Sn₄Ge₇Si (P3m1), -2% biaxial strain in the (0001) plane by DFT (PBEsol) (remark: doubtful) → strain energy Es 8.679 meV atom⁻¹
Zn₂CaSrCl₈ (I4̄), +5.4% shear strain between [001] and [110] by DFT (PBEsol) → strain energy Es 2.777 meV atom⁻¹, shear component of the stress tensor 0.689 GPa